Li2Cd2Ag (space group P4/m), 1 + 1 superlattice by r²SCAN -> calculated density 6.510 g cm⁻³, cell parameter along the c axis 3.772 angstrom, average distance from Cd to its 12 nearest neighbors 2.944 angstrom